Formula & Symmetry & System & Method & Result \\
\hline
MnCo$_2$Pd & P4mm, No. 99 & +3% uniaxial strain along [110], other dimensions held & PBE & mean NN distance 2.507 angstrom; shortest bond length from Pd to its first coordination sphere 2.684 angstrom; maximum first-shell Pd–neighbour separation r$_{max}$ 2.788 angstrom \\
LaNbO4 & P-4m2 & on the lattice of LuNbO4 & PBEsol & mean NN distance 2.129 angstrom; mean distance d$_{avg}$ of the 4 nearest atoms from the La site 2.307 angstrom \\
Sr$_2$HfZrO$_6$ & I4/m, No. 87 & on the lattice of Sr2HfTiO6 & PBEsol & mean NN distance 2.115 angstrom; mean distance d$_{avg}$ of the 6 nearest atoms from the Zr site 2.040 angstrom \\
Nb$_4$ZrN$_5$ & Immm, No. 71 & on the lattice of Hf4ZrN5 & PBE & mean NN distance 2.246 angstrom; mean distance d$_{avg}$ of the 6 nearest atoms from the Nb site 2.283 angstrom \\